With PBEsol, we obtain for NaAgTe (space group F-43m) an effective mass of electrons of 0.06 mₑ. Calculations on Mn2Fe2PdPt (space group P2/m) with r2SCAN (remark: not the ground state) yield an a-axis length of 4.815 angstrom, a unit-cell parameter b of 2.751 angstrom, a c-axis lattice parameter of 6.404 angstrom and a ⟨d⟩ from the Pt site to its 12 NNs of 2.724 angstrom. Calculations on Cd2Zn5Te7 (space group R3m) with PET-MAD-S 1.6 (machine-learned potential) yield a lowest zone-center optical phonon frequency (negative if imaginary) of 19.85 cm^-1, an average κL at 300 K of 6.018 W/(m·K), a lattice thermal conductivity perpendicular to the c axis at 300 K of 6.904 W/(m·K), a phonon thermal conductivity along the c-axis at 300 K of 4.246 W/(m·K) and a mean phonon thermal conductivity κph at 300 K, excluding phonon-isotope scattering of 6.205 W/(m·K). With HISS, we obtain for Cd2Sn3O8 (space group C2/m) a calculated bandgap energy of 4.1 eV. With PBEsol+DMFT, we obtain for Ta2NbGa2 (space group P4/mbm) a maximum long-time d-shell magnetic moment in the paramagnetic phase of 0.078 Bohr magnetons, a maximum instantaneous local moment of a d shell of 1.718 Bohr magnetons and a quasiparticle mass renormalisation of 1.036. Calculations on MgScIrPt (space group F-43m) with HSE06 yield a calculated bandgap energy of 0.0 eV. Calculations on Mg2CdZnS4 (space group P-4m2) with LDA yield an effective mass of electrons of 0.19 mₑ. With r2SCAN+D3(BJ)-ATM, we obtain for SrSc2O4 (space group Cmcm) (remark: doubtful: it includes the strain energy of another functional's geometry) a ΔEf of -3.7 eV atom⁻¹.